Calculations on an interstitial chromium atom neighboring substitutional gold in diamond cubic silicon (total magnetization (μB): 3 for q = 0, 4 for q = -1) with HISS (remark: such barriers missed their lab check, and real ones can be far lower) yield a Marcus electron-capture barrier, q = 0 of 0.03 eV. With DD-r²SCAN, we obtain for an interstitial nitrogen atom in HZO [Pc] (total magnetic moment 1 μB for q = +2 and 0 μB for q = +1, metastable configuration at q = +1) (remark: such barriers missed their lab check, and real ones can be far lower) a Marcus electron-capture barrier, q = +2 of 1.09 eV. Calculations on a substitutional gold impurity at the silicon site in 3C-silicon carbide (total magnetization (μB): 2 for q = +1, 3 for q = 0) with DD-r²SCAN (remark: such barriers missed their lab check, and real ones can be far lower) yield a Marcus activation energy for hole capture by the defect in charge state 0 of 0.22 eV. With HSE06, we obtain for an oxygen self-interstitial in β-gallium oxide [C2/m] (total magnetic moment 0 μB for q = 0 and 1 μB for q = -1, metastable configuration at q = 0) (remark: one charge is never the lowest (negative U); one vibration describes it poorly; the host also self-traps holes; from an extrapolated curve; such barriers missed their lab check, and real ones can be far lower) a Marcus activation energy for hole capture by the defect in charge state -1 of 0.00 eV. Calculations on substitutional gold in cubic carbon [Fd$\bar{3}$m] (total magnetization (μB): 1 for q = +2, 2 for q = +1) with HSE06 (remark: the spin is unsure; such barriers missed their lab check, and real ones can be far lower) yield a Marcus activation energy for hole capture by the defect in charge state +1 of 0.23 eV. Calculations on a substitutional silver impurity at the indium site in bixbyite indium oxide (at the In site with 6 O neighbors (average distance 2.18 Å), spin moment 1 μB in the +1 charge state and 0 μB in the 0 charge state, with the 0 charge state in a metastable structure) with DD-r²SCAN (remark: a lower electronic state was found; such barriers missed their lab check, and real ones can be far lower) yield a Marcus electron-capture barrier, q = +1 of 0.36 eV.